We ran DFT-PBEsol on Ga2Li (No. 191) and found that its formation energy is -0.2 eV per atom.

When AlScN2 (No. 59) is calculated with RPBE, the formation energy is -1.3 eV per atom.

When HgCdTe2 (No. 156) (ordered, space group P3m1, 12% unlike pairs) is calculated with DFT-PBE, the formation energy is -0.3 eV per atom.

When NbHf (No. 65) is calculated with PW91 (remark: doubtful: it includes the strain energy of another functional's geometry), the formation energy is 0.1 eV per atom.

We ran PET-OMAD-S (machine-learned potential) on K2As4S7 (No. 15) and found that its formation energy is -0.5 eV per atom.

We ran MACE-MPA-0 (machine-learned potential) on CuMgO2 (No. 166) and found that its formation energy is -1.6 eV per atom.

When Al8P7Sb (No. 160) is calculated with DFT-PBE, the formation energy is -0.5 eV per atom.

When NbTaO4 (Pmn21) is calculated with DFT-PBE, the formation energy is -2.6 eV per atom.

We ran DFT-PBE on Cs2Sn2Cl3Br3 (P-4m2) and found that its formation energy is -1.4 eV per atom.

When Cu3TaSe2Te2 (Cmm2) is calculated with PET-OMat-S (machine-learned potential), the formation energy is -0.4 eV per atom.

We ran RPBE+D3 on Ga2In2SSe3 (No. 156) (remark: doubtful: it includes the strain energy of another functional's geometry) and found that its formation energy is -0.6 eV per atom.

We ran DFT-PBEsol on HgPbS2 (No. 166) and found that its formation energy is -0.3 eV per atom.